Neutral interstitial tungsten in tetragonal tungstia (P4/ncc, #130) (cell size N_atoms = 32) was studied in DFT-PBEsol, where its largest shift of a host atom equals 0.454 Å.
A nanosheet of Zr2TeSe3 was studied in DFT-PBEsol, where its energy of mixing from ZrSe2 and ZrTe2 as such sheets equals 0.403 meV/atom.
Yb4Se3S (Pm-3m, #221) was studied in PET-OMat-S (machine-learned potential), where its bulk modulus equals 88 GPa.
The (001) surface plane of CoNiAl2 (P2_1, #4) (4.6 Å slab) was studied in DFT-r2SCAN (remark: doubtful: it includes the strain energy of another functional's geometry), where its surface energy equals 2.11 J/m².
Within DFT-PBEsol, a (11-20)-oriented film of CdZnTe2 (roughly 9 Å in thickness, a {110} face of the cubic parent, outermost tellurium substituted with selenium) is found to have an ionization energy of 5.39 eV.
Boron on the oxygen site in Mg6SnPbO2 (I4/mmm, #139) (site fraction 1/6) was studied in DFT-PBE, where its density of states within about 0.4 eV of the Fermi level equals 0.281 states/eV per atom.
PdSeS (Pca2_1, #29) was studied in revTPSS, where its volume equals 20.8 Å³ per atom.
Within DFT-PBEsol, phosphorus on the nitrogen site in w-boron nitride (site fraction 1/24) is found to have a lattice constant a of 2.573 Å, a lattice constant c of 4.259 Å, a mean distance from the doped site to its 4 nearest neighbours of 1.788 Å and a change in volume per atom of 3.735 %.